{"compound": "SrSnS2 (strontium tin sulfide)", "space_group": "P21/c", "method": "r2SCAN+rVV10", "dE_g/dP [meV/GPa]": -3.4, "computed change in band gap per unit volumetric strain [eV]": 0.12, "computed volume deformation potential of the minimum direct band gap [eV]": -0.18, "incompressibility K [GPa]": 36.8}
{"compound": "RbLaTeBr2", "space_group": "Cmcm", "method": "r2SCAN+rVV10", "average electron effective mass [mₑ]": 0.43}
{"compound": "PdInGe (palladium indium germanide)", "space_group": "F-43m", "method": "r2SCAN meta-GGA", "unscreened intraband plasma energy [eV]": 6.85, "energy of the lowest-lying plasmon [eV]": 13.37, "percentage of solar radiation absorbed by an opaque slab [%]": 34, "luminous transmittance of a 10 nm thick film [%]": 15, "mean imaginary part of the interband dielectric function from 800 to 2500 nm": 15}
{"compound": "Y3NiRh2", "space_group": "P4/mmm", "method": "r2SCAN meta-GGA", "modulus of rigidity [GPa]": 36.9, "tensile modulus [GPa]": 99.2, "Poisson's coefficient ν": 0.34, "calculated density [g cm⁻³]": 7.47, "incompressibility K [GPa]": 106, "universal elastic anisotropy index": 0.01}
{"compound": "CoC4N2H4Cl2", "space_group": "Cmmm", "method": "r2SCAN+rVV10", "average Bader volume per Co atom [Å3]": 9.9, "average Bader volume per C atom [Å3]": 9.2, "average Bader volume per N atom [Å3]": 12.2, "average Bader volume per H atom [Å3]": 5.2, "average Bader volume per Cl atom [Å3]": 27.4}
{"compound": "RbSnCl2F", "space_group": "P21/m", "method": "r2SCAN+rVV10", "average electron effective mass [mₑ]": 0.69}
{"compound": "BiTa(P2O7)2", "space_group": "P21/c", "method": "HSE06 hybrid DFT", "computed bandgap energy [eV]": 4.61}
{"compound": "La2V3Si4 (lanthanum vanadium silicide)", "space_group": "P21/c", "method": "r2SCAN meta-GGA", "closest V–Si contact distance [Å]": 2.52, "closest La–Si contact distance [Å]": 2.95}